Simulation summary

At the HSE06 level, Zr3NO (R-3) (remark: doubtful: it includes the strain energy of another functional's geometry) shows an E_f of -1.9 eV atom⁻¹.